Calculated properties

When Y3GaS6 in Cmc21 is calculated with r²SCAN, the largest shear thickness coupling k2 is 0.3 %, the largest clamped film e31f is 0.23 C/m² and the largest harvesting figure is 0.5 GPa.